DFT results

1. CaNiRhSi2 [I-4m2]: r²SCAN nickel 3d occupation number per atom 8.9, barycentre of the filled part of the Ni 3d band referenced to the Fermi energy -2.41 eV, rhodium 4d occupation number per atom 8.5, barycentre of the filled part of the Rh 4d band referenced to the Fermi energy -3.46 eV, silicon 3p occupation number per atom 3.1, barycentre of the filled part of the Si 3p band referenced to the Fermi energy -3.64 eV
2. Rb2PdI2Br2 [Pmm2]: r2SCAN+rVV10 bromine 4p occupation number per atom 5.5, bromine 4p band centre (filled states only, valence band top at zero) -2.07 eV
3. VCoB3 [Cmcm]: r²SCAN EFG Vzz (V) 1.14 ×10²¹ V/m², EFG asymmetry (V) 0.75, V quadrupolar coupling magnitude 1.44 MHz, maximum vanadium nuclear quadrupole resonance (NQR) frequency 0.290 MHz, EFG Vzz (Co) -1.21 ×10²¹ V/m², EFG asymmetry (Co) 0.44
4. Sc3MgAg4 [P4/mmm]: r²SCAN DOS(EF) 0.66 per eV per atom
5. AgIn4SbSe8 [R3m]: HSE calculated band gap including spin-orbit coupling 0.00 eV
6. NbRhPd2 [P4/mmm]: r²SCAN volume-normalized absorption cross section of a small nanosphere in water (400–700 nm) 6.6 μm²/μm³, volume-normalized absorption cross section of a small nanosphere in water (700–1350 nm) 1.9 μm²/μm³
7. CsZnTiOF5 [Imma]: r²SCAN electron DOS mass mde 7.0 mₑ, electron effective density of states (Nc) at 300 K 4.7e+20 cm^-3, spacing of the two lowest CBs 0.03 eV, mh* 1.6 mₑ, mh* (DOS) 4.4 mₑ, effective density of states for holes at T = 300 K 2.3e+20 cm^-3
8. GaGeBr [Cmcm]: r2SCAN+rVV10 K0 27 GPa
9. Ti3Pd4Zn2 [C2/m]: r²SCAN titanium 3d occupation number per atom 2.9, barycentre of the filled part of the Ti 3d band referenced to the Fermi energy -1.89 eV, palladium 4d occupation number per atom 9.3, barycentre of the filled part of the Pd 4d band referenced to the Fermi energy -3.76 eV, zinc 3d occupation number per atom 9.9, barycentre of the filled part of the Zn 3d band referenced to the Fermi energy -7.43 eV
10. Ti2Ni2Ag [P4/mbm]: r²SCAN real part of the dielectric constant at a wavelength of 633 nm 5.9, imaginary permittivity ε″ at 633 nm 24
11. AgPdSe3 [C2/m]: r²SCAN volume per atom 21.9 Å³ per atom
12. SrCo2(PO4)2·2H2O [C2/m]: r2SCAN+U valence-band separation Ev1 − Ev2 within the VBM spin channel 0.20 eV
13. La2ZnAs4 [I-4m2]: r²SCAN barycentre of the filled part of the As 4s band referenced to the Fermi energy -10.17 eV, arsenic 4p occupation number per atom 3.7, barycentre of the filled part of the As 4p band referenced to the Fermi energy -2.14 eV
14. SrLaIr4 [F-43m]: r²SCAN L* 87, a* value -3, b* value 10, CIELAB chroma C* 10
15. Zr2Zn2C [R-3m]: r²SCAN mean net atomic charge of Zr from Bader analysis 1.53 e, mean net atomic charge of Zn from Bader analysis -0.46 e, mean net atomic charge of C from Bader analysis -2.14 e
16. Mn3O(SeO3)3 [C2/m]: r2SCAN+U heat of formation -1.45 eV atom⁻¹
17. Ni3AgSb8 [R-3]: r²SCAN average QTAIM atomic volume of Ni 14.2 Å3, average QTAIM atomic volume of Ag 20.0 Å3, average QTAIM atomic volume of Sb 24.8 Å3
18. PbPaVO5 [C2/c]: r²SCAN protactinium 5f occupation number per atom 1.5, protactinium 5f band centre (filled states only, valence band top at zero) -4.48 eV, vanadium 3d occupation number per atom 3.2, vanadium 3d band centre (filled states only, valence band top at zero) -2.87 eV, oxygen 2p occupation number per atom 4.8, oxygen 2p band centre (filled states only, valence band top at zero) -4.87 eV
19. CaZrBi [I4/mmm]: r2SCAN+rVV10 interband imaginary permittivity ε″ at 0.5 eV 23, interband imaginary permittivity ε″ at 0.75 eV 16, interband imaginary permittivity ε″ at 1 eV 11, interband imaginary permittivity ε″ at 1.25 eV 8.5, interband imaginary permittivity ε″ at 1.5 eV 12, interband imaginary permittivity ε″ at 2 eV 7.1
20. ordered SrMg0.5Zn0.5 [P4/mmm]: r²SCAN mean net atomic charge of Sr from Bader analysis 1.18 e, mean net atomic charge of Mg from Bader analysis -0.94 e, mean net atomic charge of Zn from Bader analysis -1.41 e
21. C4H10O6Zn [C2/c]: r2SCAN+rVV10 calculated bandgap 5.58 eV
22. RbKPb2As2 [P3m1]: r2SCAN+rVV10 shifted to the HSE06 gap calculated absorption edge offset above Eg 0.20 eV, direct optical absorption onset E_onset at 10 μm⁻¹ 1.68 eV, direct optical absorption coefficient α at λ = 589 nm 22 per μm, ideal solar cell efficiency η (thickness L = 0.5 μm, direct absorption) 17.8 %
23. Fe4CoRh3 [P4/mmm]: r²SCAN ρλ product along the least favorable axis 12.7 ×10⁻¹⁶ Ω m², current spin polarisation P 61 %
24. K3Sc(BO3)2 [P-3m1]: r²SCAN average electron effective mass 0.67 mₑ